Within optB86b-vdW, a bilayer of GaSe-type GaInS2 (S-Ga-In-S from the bottom) on PtSe2 in AbC CbbC stacking (stacking listed bottom to top, anions in uppercase, layers strained to a common in-plane lattice constant) (remark: not checked against measurements; sensitive to the choice of valence shells) is found to have an energy relative to AbC AccA stacking of 86.53 meV per unit cell and a van der Waals gap (distance between facing atomic planes) of 3.750 Å.
a bilayer of GaSe-type Ga2SeTe (Se-Ga-Ga-Te from the bottom) on ZrSe2 in AbC CbbC stacking (stacking listed bottom to top, anions in uppercase, layers strained to a common in-plane lattice constant) was studied in optB86b-vdW (remark: not checked against measurements; rough, as the gap is nearly or fully closed; sensitive to the choice of valence shells), where its energy relative to AbC AccA stacking equals 79.72 meV per unit cell and its van der Waals gap (distance between facing atomic planes) equals 3.708 Å.
a bilayer of GaSe-type Ga2SSe (Se-Ga-Ga-S from the bottom) on ZrS2 midway between AbC AccA and AbC BaaB stacking (sites lettered from the bottom, anions in capitals, strained to a common lattice) was studied in DFT (LDA) (remark: not checked against measurements), where its energy relative to AbC AccA stacking equals 24.03 meV per unit cell, its van der Waals gap (distance between facing atomic planes) equals 3.065 Å and its dipole potential step (upper vacuum relative to lower vacuum) equals -92.9 mV.
Within r²SCAN+rVV10, a bilayer of GaSe-type Ga2SSe (Se-Ga-Ga-S from the bottom) on SnS2 with its upper layer shifted 7/12 of the cell's long diagonal from AbC CbbC stacking (site letters ordered from the bottom, upper-case letters for anions, strained to a shared in-plane lattice, AbC AccA configuration at 1/3) (remark: not checked against measurements) is found to have an energy relative to AbC AccA stacking of 13.33 meV per unit cell, a van der Waals gap (distance between facing atomic planes) of 3.286 Å and a dipole potential step (upper vacuum relative to lower vacuum) of -194.1 mV.
Within r²SCAN+rVV10, a bilayer of GaSe-type Ga2SSe (Se-Ga-Ga-S from the bottom) on PtSe2 midway between AbC AccA and AbC BaaB stacking (stacking listed bottom to top, anions in uppercase, layers strained to a common in-plane lattice constant) (remark: not checked against measurements) is found to have an energy relative to AbC AccA stacking of 13.99 meV per unit cell, a van der Waals gap (distance between facing atomic planes) of 3.329 Å and a dipole potential step (upper vacuum relative to lower vacuum) of -81.0 mV.
an antiparallel bilayer of GaSe-type AlS on PtS2 in AbC BaaB stacking (stacking listed bottom to top, anions in uppercase, layers strained to a common in-plane lattice constant) was studied in DFT (LDA) (remark: not checked against measurements), where its energy relative to AbC AccA stacking equals 5.59 meV per unit cell, its van der Waals gap (distance between facing atomic planes) equals 2.926 Å, its dipole potential step (upper vacuum relative to lower vacuum) equals 176.5 mV, its rigid-layer shear mode frequency equals 20.6 cm^-1 and its interlayer breathing mode frequency in the rigid-layer approximation equals 36.2 cm^-1.
Within r²SCAN+rVV10, an antiparallel bilayer of GaSe-type AlS on HfS2 in AbC BaaB stacking (stacking listed bottom to top, anions in uppercase, layers strained to a common in-plane lattice constant) (remark: not checked against measurements) is found to have an energy relative to AbC AccA stacking of 10.19 meV per unit cell, a van der Waals gap (distance between facing atomic planes) of 3.209 Å, a dipole potential step (upper vacuum relative to lower vacuum) of 17.0 mV, a rigid-layer shear mode frequency of 14.6 cm^-1, an interlayer breathing mode frequency in the rigid-layer approximation of 34.5 cm^-1 and an interlayer electron transfer (bottom to top) of -0.35 ×10¹² cm⁻².